Calculated properties

1. TaWO4 (space group Cm), sheet, 1 layer: r²SCAN+D3(BJ) nearest-neighbor distance averaged over all atoms 2.037 Å, geometric thickness (center to center of the outermost atoms) 2.385 Å, unit-cell parameter a 2.884 Å, lattice constant b 5.013 Å
2. (110)-oriented cubic Mn<sub>2</sub>FeGa surface, 4.0 Å thin film: PBEsol nearest-neighbor distance averaged over all atoms 2.424 Å, film thickness measured between the outermost atomic centers 2.735 Å, shortest nearest-neighbor distance 2.408 Å
3. (100)-oriented intermetallic La<sub>2</sub>Au<sub>2</sub>Ga surface (space group P4/mbm), 7.9 Å thin film: r²SCAN nearest-neighbor distance averaged over all atoms 2.872 Å, film thickness measured between the outermost atomic centers 6.682 Å, shortest nearest-neighbor distance 2.611 Å
4. Hf2Fe3Sn (space group P63/mmc), (10-10) surface, 13.1 Å film: PBEsol nearest-neighbor distance averaged over all atoms 2.521 Å, film thickness measured between the outermost atomic centers 11.80 Å, shortest nearest-neighbor distance 2.108 Å
5. magnesium yttrium selenide MgY<sub>2</sub>Se<sub>3</sub>, (001) film, approximately 9 Å thick, indexed in the ordered unit cell, with Lu on the outermost Y sites: PBEsol nearest-neighbor distance averaged over all atoms 2.733 Å, geometric thickness (center to center of the outermost atoms) 5.903 Å, shortest interatomic distance between a substituted site and the remainder of the film 2.662 Å
6. Sn2Pt2SSe7 (space group Cm), sheet, 1 layer: r²SCAN+rVV10 nearest-neighbor distance averaged over all atoms 2.510 Å, geometric thickness (center to center of the outermost atoms) 3.026 Å, unit-cell parameter a 7.470 Å, lattice constant b 12.91 Å
7. (11-20)-oriented intermetallic CoNiCu<sub>3</sub> surface (space group R3m), 3.7 Å thin film: r²SCAN nearest-neighbor distance averaged over all atoms 2.373 Å, film thickness measured between the outermost atomic centers 2.427 Å, shortest nearest-neighbor distance 2.182 Å
8. (100)-oriented intermetallic Y<sub>2</sub>ScRh<sub>3</sub> surface (space group Cmmm), 9.4 Å thin film: r²SCAN nearest-neighbor distance averaged over all atoms 2.800 Å, film thickness measured between the outermost atomic centers 7.330 Å, shortest nearest-neighbor distance 2.672 Å